Simulation summary

orthorhombic Al3Au2NiZrSc2 (Amm2)
functional: r²SCAN
absolute value of the nuclear quadrupole coupling constant of zirconium: 10.5 MHz
highest ν_NQR(Zr): 2.78 MHz
zz component of the Ni electric-field-gradient tensor in its principal axis system: -1.81 ×10²¹ V/m²
EFG asymmetry parameter η at the Ni site: 0.48
absolute value of the nuclear quadrupole coupling constant of nickel: 7.07 MHz
highest ν_NQR(Ni): 3.67 MHz

trigonal TlNbAs2O8 (P-3m1)
functional: r²SCAN
in-plane (ab) electron effective mass: 0.75 m₀

orthorhombic In3Pd2Ba (Cmcm)
functional: r²SCAN
maximum ρλ over the transport axes: 21.8 ×10⁻¹⁶ Ω m²

monoclinic silicon disulfide (SiS2) (P2_1/c)
functional: HSE06
computed smallest direct gap: 4.28 eV
computed SOC-corrected band gap: 4.28 eV

tetragonal PdCo2Ti3 (P4/mmm)
functional: r²SCAN
ΔHf: -0.42 eV atom⁻¹

orthorhombic USiAsO (Pmmn)
functional: r²SCAN
nearest-neighbour bond length d(U–O): 2.28 Å
nearest-neighbour bond length d(Si–As): 2.53 Å

triclinic C16H36I8N4O4Pb3 (P-1)
functional: r2SCAN+rVV10 shifted to the HSE06 gap
photon energy hν at the 1 per micron onset of direct absorption: 3.92 eV
computed absorption onset energy minus bandgap: 0.07 eV
photon energy hν at the 10 per micron onset of direct absorption: 4.19 eV
α_direct at λ = 589 nm: 0.00 per μm
ideal solar conversion efficiency of a 0.5 micron thick PV cell without phonon-assisted absorption: 0.1 %

tetragonal Ru5Zr4Hf (P4/mmm)
functional: r²SCAN
spectral position of the reflectivity minimum: 460 nm
reflectance at the local minimum of the reflection spectrum: 48 %

Co2P (Pnma)
functional: r²SCAN
⟨q_Bader⟩(Co): 0.25 e
⟨q_Bader⟩(P): -0.49 e

Mn6NiGaN2 (Fm-3m)
functional: r²SCAN
shear modulus: 93.6 GPa
Young's modulus (Y): 232 GPa
ν: 0.24
crystal density: 6.67 g cm⁻³
inverse volume compressibility: 147 GPa
universal anisotropy: 0.07

orthorhombic Pd5IrV2 (Amm2)
functional: r²SCAN
mean Bader atomic volume of vanadium: 9.6 Å3
mean Bader atomic volume of iridium: 17.9 Å3
mean Bader atomic volume of palladium: 15.5 Å3

Ba8SrCa3W4O24 (P-1)
functional: r²SCAN
conduction-band effective mass: 0.92 m₀

tetragonal GaRuLa (P4/nmm)
functional: r²SCAN
shear modulus: 26.6 GPa
Young's modulus (Y): 69.9 GPa
ν: 0.31
crystal density: 7.47 g cm⁻³
inverse volume compressibility: 56.6 GPa
universal anisotropy: 4.9

Tl4GaI5 (I4)
functional: r2SCAN+rVV10
mean Bader atomic volume of thallium: 33.4 Å3
mean Bader atomic volume of gallium: 26.0 Å3
mean Bader atomic volume of iodine: 49.0 Å3

orthorhombic Ti2CuLa5O7S5 (Pnma)
functional: r²SCAN
nearest-neighbour bond length d(Ti–O): 1.79 Å
nearest-neighbour bond length d(La–O): 2.33 Å
nearest-neighbour bond length d(Cu–S): 2.34 Å
nearest-neighbour bond length d(Ti–S): 2.37 Å
nearest-neighbour bond length d(La–S): 2.89 Å

monoclinic MoWNb3 (C2/m)
functional: r²SCAN
D(EF) with spin-orbit interaction: 0.70 per eV per atom